First-principles data

Within r2SCAN+rVV10, a-Sn₀.₄₉In₀.₃₅Ge₀.₁₆Ox (remark: a learned potential made the glass) is found to have a Cahill minimum lattice thermal conductivity at 300 K of 0.97 W/m-K, a high-temperature minimum thermal conductivity (Cahill model) of 1.1 W/m-K, a longitudinal sound velocity vl of 5.27 km/s and a transverse sound velocity of 2.70 km/s.